DFT results

## VWO₄ [Cmmm], +1% biaxial strain parallel to (010)
GGA-PBE results
density of states within about 0.2 eV of the Fermi level: 0.442 states/eV per atom
spin polarisation near the Fermi level: 66.32 %
largest spin moment on one atom: 1.717 μB
energy relative to the unstrained cell: 3.406 meV/atom
mean in-plane stress, positive in tension: 5.256 GPa

## PtTiSe₄ [P2₁/m]
rev-vdW-DF2 results
mean distance from the Ti site to its 6 nearest neighbours: 2.566 Å

## Al₅Ta [P6₃22]
GGA-PBE results
formation energy: -0.16 eV per atom

## TiTaNb2N4 [P4/mmm], at 4.5 GPa
optB86b-vdW results
density of states within about 0.2 eV of the Fermi level: 0.468 states/eV per atom